formula, system, theory, remark, atoms-in-molecules (AIM) charge on the B undergoing attack [e], leaving O Bader charge [e], net atomic charge of the molecule's attacking H from Bader analysis [e], Bader charge on the transferred H atom [e]
Si₃₀B₈O₇₂ glass (a borosilicate with cation ratio B:Si = 4:15), "reaction B-O + H2 → B-H + H-O of one molecule with one B-O bond, at the saddle point for cleavage of one representative 1.36 Å bond between the attacked B, bound to 3 O, and the leaving O, bridging 1 B and 1 Si at 149°", r²SCAN+rVV10, the glass is a bond-switching model, 2.36, -1.52, -0.53, 0.50